DFT results

Dy2O3 (space group Ia-3), no spin by r2SCAN+U -> formation energy -4.0 eV per atom [lab value: Dy2O3 (Ia-3): formation enthalpy = -1863.1 kJ/mol (298 K)]
Al7Gd8MoO24 (space group P-1) by r2SCAN -> formation energy -3.5 eV per atom
NbIrZn (space group F-43m) by r2SCAN -> formation energy -0.2 eV per atom
Ba2O3Zn (space group C2/c) by PBEsol -> formation energy -2.3 eV per atom